Simulation summary

Q: What does DFT (r2SCAN) give for a small hole polaron in tetragonal ZnBeSe2 in I-42d (remark: no self-trapped carrier was found)?
A: The polaron stabilization energy is 0.00 eV.

Q: What does DFT (r2SCAN) give for a self-localized electron in rhombohedral Zn5Se4S in R3m (remark: no self-trapped carrier was found)?
A: The polaron stabilization energy is 0.00 eV.

Task: estimate the DFT (r2SCAN) result for a small hole polaron in monoclinic BiAsO4 in P2_1/c.
Answer: polaron stabilization energy 0.53 eV, height of the level above the top of the valence band 1.83 eV and lattice deformation energy 1.30 eV

Task: estimate the DFT (r2SCAN) result for a small hole polaron in minium (Pb3O4) (remark: no self-trapped carrier was found).
Answer: polaron stabilization energy 0.00 eV

Task: estimate the r²SCAN+rVV10 result for a small hole polaron in trigonal RhSF in P3m1 (remark: no self-trapped carrier was found).
Answer: polaron stabilization energy 0.00 eV

Task: estimate the DFT (r2SCAN) result for a self-trapped hole in Ru2HfSi in Fm-3m (remark: no self-trapped carrier was found).
Answer: polaron stabilization energy 0.00 eV

Q: What does DFT (r2SCAN) give for a self-trapped hole in CaGa4O7 in C2/c?
A: The polaron stabilization energy is 0.83 eV, the height of the level above the top of the valence band is 2.22 eV and the lattice deformation energy is 1.39 eV.

Q: What does DFT (r2SCAN) give for a self-trapped hole in TmMoO4F in C2/m?
A: The polaron stabilization energy is 0.87 eV, the height of the level above the top of the valence band is 3.14 eV and the lattice deformation energy is 2.27 eV.

Q: What does r²SCAN+rVV10 give for a small hole polaron in monoclinic C6H4Ag2N2O5 in P2_1/c?
A: The polaron stabilization energy is 0.75 eV, the height of the level above the top of the valence band is 1.60 eV, the lattice deformation energy is 0.85 eV and the migration barrier is 0.37 eV.

Task: estimate the r²SCAN+rVV10 result for a small hole polaron in orthorhombic TlCuThSe3 in Cmcm (remark: no self-trapped carrier was found).
Answer: polaron stabilization energy 0.00 eV

Task: estimate the DFT (r2SCAN) result for a self-trapped electron in Sr2NdTaO6 in P21/c.
Answer: polaron stabilization energy 0.13 eV, Ec − Et 0.87 eV and lattice deformation energy 0.74 eV

Task: estimate the DFT (r2SCAN) result for a self-localized electron in monoclinic Lu2O2(O2) in C2/m.
Answer: polaron stabilization energy 2.67 eV, Ec − Et 4.18 eV, lattice deformation energy 1.51 eV and migration barrier 0.88 eV

Q: What does DFT (r2SCAN) give for a self-trapped electron in Hf3Ni4Bi4 in I-42m (remark: no self-trapped carrier was found)?
A: The polaron stabilization energy is 0.00 eV.

Task: estimate the DFT (r2SCAN) result for a self-localized electron in cubic ZrOS in P2_13 (remark: no self-trapped carrier was found).
Answer: polaron stabilization energy 0.00 eV

Q: What does r²SCAN+rVV10 give for a small hole polaron in rhombohedral SnGeTe2 in R3m (remark: no self-trapped carrier was found)?
A: The polaron stabilization energy is 0.00 eV.

Task: estimate the DFT (r2SCAN) result for a self-localized electron in monoclinic LuYO2(O2) in Cm.
Answer: polaron stabilization energy 2.76 eV, Ec − Et 4.32 eV and lattice deformation energy 1.56 eV